rutile PbO₂, platinum substituting for lead (Pt_Pb), 1 in 8; vdW-DF2 (remark: doubtful: the cell isn't fully relaxed); ΔE_sub: 0.9 eV
CdHgS₂ (#26), tellurium substituting for sulfur (Te_S) (site 2 of 2), 1 in 16; AM05 (remark: doubtful: it includes the strain energy of another functional's geometry); ΔE_sub: 0.6 eV
In4Ga3P6As (Imm2), Sn substituting for P (site 6 of 6), 1 in 12; r2SCAN meta-GGA; ΔE_sub: 1.8 eV
ScCo₄Al₈ (#71), lead substituting for aluminum (Pb_Al) (next to 5 Al, 4 Co and 1 Sc), 1 in 16; DFT-LDA (remark: doubtful: it includes the strain energy of another functional's geometry); ΔE_sub: 1.8 eV
HfNb₂WN₂ (#99), carbon substituting for nitrogen (C_N) (next to 4 Hf, 1 Nb and 1 W), 1 in 8; r2SCAN meta-GGA; ΔE_sub: 1.7 eV
magnetite (Fe₃O₄), carbon substituting for oxygen (C_O), 1 in 16; r2SCAN meta-GGA; ΔE_sub: 5.3 eV
Ga₇AlSb₈ (#8), tin substituting for gallium (Sn_Ga) (site 5 of 7), 1 in 21; MS-PBEl (remark: doubtful: it includes the strain energy of another functional's geometry); ΔE_sub: 0.7 eV
MgHg₃Se₄ (#215), bromine substituting for selenium (Br_Se), 1 in 16; PET-MAD-S 1.6 (machine-learned potential); ΔE_sub: -0.7 eV